r2SCAN+rVV10 run on α-quartz SiO2(0001) with 9.7 geminal silanols per nm², etch step (*O)SiF3 + COF2(g) → *OCOF + SiF4(g) (COF2 breaking the last Si-O back bond; once the site has reacted with 1 HF), 1.44 nm² cell (remark: charges from the smooth valence density) finished: QTAIM charge of the reacting O atom in the transition state = -1.41 e, QTAIM charge of the reacting Si atom in the transition state = 3.29 e, QTAIM charge of the reacting C atom in the transition state = 2.31 e, QTAIM charge of the reacting F atom in the transition state = -0.66 e
r2SCAN+rVV10 run on a-Al2O3 (7.2 OH/nm²), reaction O-H* + MoO2Cl2 → O-MoO2Cl* + HCl at a full inhibitor layer of ethanol (bound by EtOH + OH* → C2H5O* + H2O; 5.4 per nm²), slab cell with a surface area of 1.11 nm² (remark: one patch of a glass that a learned potential made; the slab has a lower form) finished: q_Bader of the reacting O atom at the transition state = -1.45 e, q_Bader of the reacting H atom at the transition state = 0.45 e, q_Bader of the reacting Mo atom at the transition state = 2.59 e, q_Bader of the reacting Cl atom at the transition state = -0.55 e
r2SCAN+rVV10 run on a-HfO2 (6.7 OH/nm²), reaction O-H* + HfCp2Me2 → O-Hf(C5H5)2Me* + CH4 (HfCp2Me2 = bis(cyclopentadienyl)dimethylhafnium) at a full inhibitor layer of aniline (bound by aniline + OH* → C6H6N* + H2O; 4.2 per nm²), less one molecule per cell,, slab cell with a surface area of 1.19 nm² (remark: one patch of a glass that a learned potential made) finished: q_Bader of the reacting O atom at the transition state = -1.28 e, q_Bader of the reacting H atom at the transition state = 0.50 e, q_Bader of the reacting Hf atom at the transition state = 2.23 e, q_Bader of the reacting C atom at the transition state = -0.41 e